Simulation summary

monoclinic GeHf5N8 [#6] by optB88-vdW (remark: doubtful) → hole eff. mass (directional harmonic avg.) 1.704 m_0
zinc-blende CdTe by LDA (VWN) → hole eff. mass (directional harmonic avg.) 0.082 m_0 [experiment: hole mass 0.63 m_e]
monoclinic SnGe3Se2S2 [#6] by PW91 → hole eff. mass (directional harmonic avg.) 0.387 m_0
α-Si3N4 [#159], +1% biaxial strain in the (0001) plane, other dimensions held by GFN1-xTB (tight binding) (remark: doubtful) → hole eff. mass (directional harmonic avg.) 2.530 m_0
tetragonal BaSrTi2O6 [#99], -1.5% biaxial strain in the (001) plane by rSCAN (remark: doubtful) → hole eff. mass (directional harmonic avg.) 1.248 m_0
SnSi7C8 [P3m1] by GFN1-xTB (tight binding) → hole eff. mass (directional harmonic avg.) 1.262 m_0
rhombohedral Sc3NO3 [#166] by PBEsol+U → hole eff. mass (directional harmonic avg.) 0.797 m_0
Sn2ZrS6 [P-3m1] by PBE+D3(BJ) (remark: doubtful) → hole eff. mass (directional harmonic avg.) 0.715 m_0
ordered W0.5Mo0.5Te2, 2D sheet, +2% biaxial strain in its plane by DFT (PBE) → hole eff. mass (directional harmonic avg.) 0.486 m_0, ΔE vs. the undeformed cell 9.373 meV/atom, average in-plane stress (tensile positive) 1.937 N/m
trigonal CdZn5O6 [#156], +1% biaxial strain in the (0001) plane by DFT (PBE) (remark: doubtful: the gap is so narrow that the bands may be inverted) → hole eff. mass (directional harmonic avg.) 0.317 m_0
orthorhombic Ta2VNbO10 [#38], at 20 GPa by DFT (PBE) (remark: doubtful) → hole eff. mass (directional harmonic avg.) 1.135 m_0
monoclinic Mg2HgZnS4 [#8] by DFT (PBE) → hole eff. mass (directional harmonic avg.) 0.610 m_0
rhombohedral ordered InSe0.5S0.5 [#160] by PBE+D3 → hole eff. mass (directional harmonic avg.) 0.200 m_0, Voigt–Reuss–Hill shear modulus 15.48 GPa, E_Hill 39.28 GPa, C11 68.44 GPa, C12 22.16 GPa
Sn3GeS8, sheet by PBEsol+D3(BJ) → hole eff. mass (directional harmonic avg.) 0.404 m_0
rhombohedral PbSnS2 [#160] by rev-vdW-DF2 → hole eff. mass (directional harmonic avg.) 0.358 m_0
trigonal W2Mo2SSe7 [#156] by DFT (r2SCAN) → hole eff. mass (directional harmonic avg.) 0.982 m_0
rhombohedral ordered Ga0.5Al1.5O3 [#146], -1.2% biaxial strain in the (0001) plane by DFT (r2SCAN) (remark: doubtful) → hole eff. mass (directional harmonic avg.) 1.824 m_0
tetragonal AlPO4 [#82], -0.75% biaxial strain in the (001) plane by optB88-vdW → hole eff. mass (directional harmonic avg.) 4.995 m_0
β-quartz SiO2, +2% uniaxial strain along [0001], other dimensions held by DFT (r2SCAN) (remark: doubtful) → hole eff. mass (directional harmonic avg.) 2.803 m_0
tetragonal LiLaMo2O8 [#82], at 2 GPa by DFT (PBEsol) (remark: doubtful) → hole eff. mass (directional harmonic avg.) 2.047 m_0
rhombohedral ordered Sc0.5Al0.5N [#160] by DFT (PBEsol) (remark: doubtful) → hole eff. mass (directional harmonic avg.) 2.224 m_0
orthorhombic TiSiO4 [#65], -0.5% biaxial strain in the (001) plane by DFT (r2SCAN) → hole eff. mass (directional harmonic avg.) 1.684 m_0, ΔE vs. the undeformed cell 0.682 meV/atom, mean biaxial stress (tension positive) -2.429 GPa
GeSiO4 [Cmmm], +2% uniaxial strain along [100] by DFT (PBEsol) → hole eff. mass (directional harmonic avg.) 1.298 m_0, ΔE vs. the undeformed cell 4.815 meV/atom, applied uniaxial stress (σ > 0 for tension) 8.998 GPa
Ag2PbO2 [C2/c], -4.5% biaxial strain in the (001) plane by DFT (r2SCAN) (remark: doubtful) → hole eff. mass (directional harmonic avg.) 1.054 m_0
rhombohedral BaB2ZrO6 [#148], -3% biaxial strain in the (0001) plane, other dimensions held by PW91 (remark: doubtful) → hole eff. mass (directional harmonic avg.) 7.672 m_0
monoclinic PbCdTe2 [#8] by rev-vdW-DF2 → hole eff. mass (directional harmonic avg.) 0.227 m_0
monoclinic ordered Ga0.25Al0.75N [#8], -1.5% biaxial strain in the (001) plane, other dimensions held by DFT (PBEsol) → hole eff. mass (directional harmonic avg.) 0.691 m_0, ΔE vs. the undeformed cell 7.490 meV/atom, mean biaxial stress (tension positive) -7.522 GPa
monoclinic ordered Hf0.25Zr0.75O2 [#3] by DFT (PBEsol) → hole eff. mass (directional harmonic avg.) 2.173 m_0
TlGaTi2S6 [Pmm2], -0.8% biaxial strain in the (001) plane by DFT (PBEsol) (remark: doubtful: the gap is so narrow that the bands may be inverted) → hole eff. mass (directional harmonic avg.) 0.664 m_0
orthorhombic ScAlNb2O8 [#21], +3.6% biaxial strain in the (010) plane, other dimensions held by optB88-vdW (remark: doubtful) → hole eff. mass (directional harmonic avg.) 1.772 m_0
orthorhombic AlPb2TaO6 [#25] by DFT (PBEsol) → hole eff. mass (directional harmonic avg.) 0.458 m_0
cubic CdZnAl4O8 [#216] by rSCAN (remark: doubtful) → hole eff. mass (directional harmonic avg.) 0.942 m_0